Simulation summary

Compound & Symmetry & System & measured & Functional & Remark & Result \\
\hline
TlAgMgHgS$_4$(001) slab & I$\bar{4}$ & - & - & DFT (r2SCAN) & may be polar & surface energy 0.59 J/m² \\
MnTiO4 & P21212 & - & - & hybrid DFT (HSE06) & - & theoretical band gap 2.88 eV \\
LiAu$_2$ & Cmcm & - & - & DFT (r2SCAN) & - & density 13.77 g/cm³; energy above competing phases 1 meV/atom; cohesive energy 3.23 eV/atom; states at Fermi level 0.21 per eV per atom \\
Sc$_4$Si$_2$N & Pbam & - & - & DFT (PBEsol) & - & formation energy -0.95 eV per atom \\
AgZnGaSe$_3$ & Cm & - & - & r2SCAN+rVV10 & - & shear modulus 21 GPa; Young's modulus 57 GPa \\
Ca13Cd4O17 & P4/mmm & - & - & DFT (r2SCAN) & - & volume 14.3 Å³ per atom \\
Ca$_4$P$_2$O & I4/mmm & - & - & r2SCAN+rVV10 & - & shear modulus 50 GPa; Young's modulus 120 GPa \\
BiNb$_6$O$_{10}$(AsO$_4$)$_5$ & P$\bar{4}$ & - & - & r2SCAN+rVV10 & - & formation energy -2.07 eV per atom \\
Y$_2$Os$_3$Si$_5$ & Pnnm & neutral Y vacancy (V$_\text{Y}$) & - & DFT (r2SCAN) & - & change of the net moment by a vacancy 0.00 μB \\
Cs$_{10}$LiCu$_4$Nb$_4$AsTe$_{20}$ & C2 & - & - & r2SCAN+rVV10 & - & volume 37.5 Å³ per atom \\
RbNi2P4 & I4/mmm & - & - & DFT (PBEsol) & - & density 4.51 g/cm³; energy above competing phases 62 meV/atom; states at Fermi level 0.49 per eV per atom \\
HfTi$_2$O$_6$ & Pnma & - & - & hybrid DFT (HSE06) & - & formation energy -3.33 eV per atom \\
chrysoberyl (BeAl$_2$O$_4$) & - & (121) face & - & DFT (r2SCAN) & - & ionization potential 7.18 eV \\
CsN$_{20}$Si$_{10}$Ta$_4$W & Amm2 & - & - & DFT (r2SCAN) & - & theoretical band gap 0.00 eV \\
SrGeN$_2$ & I$\bar{4}$2d & - & - & DFT (PBEsol) & - & formation energy -0.67 eV per atom \\
GaS$_2$ & P$\bar{4}$m2 & - & - & optB86b-vdW & - & volume 22.8 Å³ per atom \\
Ta$_2$O$_5$(001) slab & C2/c & - & - & DFT (r2SCAN) & - & adsorption energy of whole H2 in r2SCAN -0.13 eV \\
Ag$_3$GeO$_4$(310) slab & P$\bar{4}$3n & - & - & DFT (r2SCAN) & perhaps lowered by a distortion & surface energy 0.66 J/m² \\
ScTiCN & R3m & - & - & DFT (r2SCAN) & - & volume 10.8 Å³ per atom \\
CaB3N & P4/mbm & - & - & DFT (r2SCAN) & - & volume 10.3 Å³ per atom \\
Ga$_{17}$As$_{15}$(110) slab & I$\bar{4}$3m & - & - & PET-MAD & - & adsorption energy of whole H2 by a learned potential, which relaxed the structures -0.16 eV \\
CoPt & P4/nmm & - & CoPt (P4/mmm): density = 15.5 g/cm³ (equiatomic permanent-magnet alloy) & DFT (r2SCAN) & - & density 15.98 g/cm³; energy above competing phases 69 meV/atom; cohesive energy 5.27 eV/atom; states at Fermi level 0.84 per eV per atom \\
NaPtCu & Imma & - & - & DFT (r2SCAN) & - & net magnetic moment 0.00 μB per atom \\
Cs$_5$SbTe$_4$O$_4$F$_{26}$ & P1 & - & - & DFT (r2SCAN) & - & net magnetic moment 0.00 μB per atom \\